First-principles data

Task: estimate the hybrid DFT (HSE06) result for TlRhF6 (space group C2/m).
Answer: calculated least direct gap 2.65 eV, calculated band gap with spin-orbit coupling 2.63 eV and calculated least direct gap with spin-orbit coupling 2.63 eV

Q: What does hybrid DFT (HSE06) give for orthorhombic Na2PbBr4 (space group #65)?
A: The calculated least direct gap is 4.21 eV, the calculated band gap with spin-orbit coupling is 3.54 eV and the calculated least direct gap with spin-orbit coupling is 3.69 eV.

Task: estimate the hybrid DFT (HSE06) result for trigonal NaGaUCl6 (space group #163).
Answer: calculated least direct gap 3.01 eV

Q: What does r2SCAN+U+rVV10 give for Ca3VBr8 (space group R-3m)?
A: The calculated least direct gap is 3.14 eV.